Calculations on the (010) face of Pb2SnS3 (Pmmn) (18.6 Å thick) with HSE yield a theoretical smallest direct gap of 1.733 eV. With r²SCAN, we obtain for the (11-20) surface of CdIn4P4Se (R3m) (4.2 Å film) a theoretical smallest direct gap of 2.110 eV. With GGA-PBEsol, we obtain for the (100) face of trirutile ZnTa2O6 (9.5 Å thick) a theoretical smallest direct gap of 3.300 eV. When bulk ZnTa2O6 (Pbcn) is measured, the band gap is 4.36 eV. With LDA, we obtain for the (010) face of Sr2Zn3O5 (Immm) (8.4 Å thick) a theoretical smallest direct gap of 1.793 eV. With HSE12s, we obtain for a sheet of SnGeSSe3 (P21/m) (layer number N = 1) (remark: doubtful: differences from other cells or methods may come from unequal k-meshes, smearings or other settings) a theoretical smallest direct gap of 1.114 eV. With HSEsol, we obtain for Cd4HgSe5 (I-4m2) a theoretical smallest direct gap of 0.953 eV. With optB88-vdW, we obtain for the (100) face of Cs2CdAsH (P21/m) (14.5 Å thick) (remark: doubtful: the k-points may have missed a band edge, or a crossing of bands) a theoretical smallest direct gap of 1.641 eV. With HSE, we obtain for the (001) face of FePSe (P21/c) (10.6 Å thick) a theoretical smallest direct gap of 1.114 eV. Calculations on the (100) face of K2NiF4-type Ba2ZrO4 (6.3 Å thick) with r²SCAN yield a theoretical smallest direct gap of 2.945 eV. Calculations on the (001) face of CdGa2GeO6 (C2/c) (10.5 Å thick) with r2SCAN+D3(BJ) yield a theoretical smallest direct gap of 2.300 eV. Calculations on the (010) face of K2PdF3Br (Amm2) (19.8 Å thick) with HISS+SOC yield a theoretical smallest direct gap of 3.300 eV. With HISS, we obtain for the (001) face of ZrS2 (Fd-3m) (12.9 Å thick) a theoretical smallest direct gap of 1.745 eV. With HSE, we obtain for the (010) face of Rb4Hg2O (C2/m) (8.5 Å thick) (remark: doubtful: the cells may differ in a second way, such as a distortion that only some of them made, so their differences needn't come from the stated change) a theoretical smallest direct gap of 0.247 eV. Calculations on the (100) surface of Hf2CuIn (I4/mmm) (4.4 Å film) with GGA-PBEsol (remark: doubtful: the gap is so narrow that the bands may be crossed or inverted) yield a theoretical smallest direct gap of 0.053 eV. Calculations on the (010) face of MgCd2Se3 (Imm2) (12.8 Å thick) with GGA-PBEsol yield a theoretical smallest direct gap of 1.569 eV. Calculations on a sheet of Sn5S2Se8 (C2/m) (2-layer-thick film) with r2SCAN+D3(BJ) yield a theoretical smallest direct gap of 1.094 eV. Calculations on the (110) face of MgPb4Se5 (C2/m) (12.0 Å thick) with HSEsol yield a theoretical smallest direct gap of 1.770 eV. With HSE, we obtain for the (11-20) surface of Mg2CdHgSe4 (P3m1) (8.6 Å film) a theoretical smallest direct gap of 2.422 eV. With r2SCAN+rVV10, we obtain for GeSbSe (C2/m) a theoretical smallest direct gap of 0.841 eV. Calculations on BiSO3F (P21/m) with GGA-PBEsol yield a theoretical smallest direct gap of 3.127 eV. With HSE12s, we obtain for Nb3SBr7 (P3m1) a theoretical smallest direct gap of 1.604 eV. With HSE06+D3, we obtain for a sheet of Hf4ZrS5Se5 (Cm) (layer number N = 1) a theoretical smallest direct gap of 1.544 eV. Calculations on RbCaCl3 (P4/mbm) with HSE12 yield a theoretical smallest direct gap of 7.069 eV. With HSE, we obtain for the (100) face of B5P2AsSb2 (C2) (15.3 Å thick) a theoretical smallest direct gap of 0.845 eV.